First-principles data

Compound; Symmetry; System; Functional; Remark; Theoretical band-gap energy [eV]
BaCuO6S; P312; -; PBEsol+SOC; -; 0.00
Ag8In3Sn; R3m; -; hybrid DFT (HSE06); -; 0.00
Li2O6SiW; R-3; R-3 configuration, 100% heteroatomic pairs; revTPSS; -; 2.81
CuPd2Sn; Fm-3m; -; HSE12s; -; 0.00
Na2O6SeZr; R-3; (0001) biaxial strain, ε∥ = +2%, ε⊥ = 0; hybrid DFT (HSE06); -; 3.44
Al2LaSi2; P4/mmm; -; HSE12s; -; 0.00
PbYZn; P63/mmc; (11-20) in-plane biaxial strain of -2.25%; DFT-PBEsol; -; 0.00
B2 GaRh; Pm-3m; -; hybrid DFT (HSE06); -; 0.00
Ba3IrO6; C2/m; (010) in-plane biaxial strain of +1.2%; mBEEF; -; 0.37
AuHSe; P-1; -; HSEsol; -; 0.00
C3H5AuClN; P21/m; P = 8 GPa; DFT (LDA); -; 2.57
GaIn5Sb6; C222; -; WC; -; 0.00
PbCdSnTe3; P3m1; +2.4% biaxial strain in the (0001) plane; hybrid DFT (HSE06); -; 0.45
IrMnO4; P2/m; (100) in-plane biaxial strain of +2%; mBEEF; doubtful; 0.00
OSc3Ti; Pm-3m; using the Sc3SnO cell parameters; DFT (LDA); -; 0.00
NbS (niobium monosulfide); P-6m2; (10-10) in-plane biaxial strain of +1%; DFT (LDA); -; 0.00